First-principles data

* Th₁₀Sn₃O₂₆ [P2/c, monoclinic]: HSE net magnetization 0.00 μB per atom